Simulation summary

ωB97X-D3(BJ) predicts that the entrance-channel complex of the gas-phase NiCl2 + AlH(CH3)2 → NiHCl + Al(CH3)2Cl exchange reaction (triplet electronic state) has a r_Ni–Cl (bond cleaved in the reaction) of 2.24 Å, a MBO(Ni–Cl) for the bond broken during the reaction of 0.64, a r_Al–H (bond cleaved in the reaction) of 1.58 Å, a MBO(Al–H) for the bond broken during the reaction of 0.95, a r(Ni–H) for the bond made in the reaction of 3.44 Å and a Mayer bond order of the Ni–H bond formed in the reaction of 0.00. ωB97X-D3(BJ) gives the precursor complex for the gas-phase NiCl2 + SiHCl → Ni(SiHCl2)Cl insertion (triplet electronic state) a r_Ni–Cl (bond cleaved in the reaction) of 2.25 Å, a MBO(Ni–Cl) for the bond broken during the reaction of 0.63, a r(Ni–Si) for the bond made in the reaction of 3.13 Å, a Mayer bond order of the Ni–Si bond formed in the reaction of 0.05, a r(Si–Cl) for the bond made in the reaction of 2.31 Å and a Mayer bond order of the Si–Cl bond formed in the reaction of 0.65.